ZrGeSiN4 (space group Cm, #8) was studied in PET-OMAD-S (machine-learned potential), where its ΔHf equals -0.75 eV/atom.
GaSn11 (space group Cm, #8) was studied in PET-MAD-S 1.6 (machine-learned potential), where its ΔHf equals 0.13 eV/atom.
Within SevenNet-0 (machine-learned potential), GaBNP (space group P3m1, #156) is found to have a ΔHf of -0.33 eV/atom.
Within optB88-vdW, TaMo3As4 (space group P-6m2, #187) is found to have a ΔHf of -0.20 eV/atom.
Ba2CaSn3O9 (space group P4/mmm, #123) was studied in DFT-LDA (remark: doubtful: it includes the strain energy of another functional's geometry), where its ΔHf equals -2.50 eV/atom.
Within GGA-PBE, GaTaCGe (space group P3m1, #156) (remark: doubtful: it includes the strain energy of another functional's geometry) is found to have a ΔHf of 0.61 eV/atom.
CdSnO2 (space group P4mm, #99) was studied in r²SCAN (remark: doubtful: it includes the strain energy of another functional's geometry), where its ΔHf equals -1.10 eV/atom.
Within MACE-MPA-0+D3(BJ) (machine-learned potential), Mg5Zn2O7 (space group C2/m) is found to have a ΔHf of -2.55 eV/atom.
Within GGA-PBE, CuNiCl4 (space group Cmmm) is found to have a ΔHf of -0.56 eV/atom.
Within GGA-PBEsol, GaPt7 (space group Fm-3m, #225) is found to have a ΔHf of -0.22 eV/atom.
Within GGA-PBE, NbW (space group I41/amd, #141) is found to have a ΔHf of -0.05 eV/atom.
La2ScTaO7 (space group Cmmm) was studied in r²SCAN (remark: doubtful: it includes the strain energy of another functional's geometry), where its ΔHf equals -3.48 eV/atom.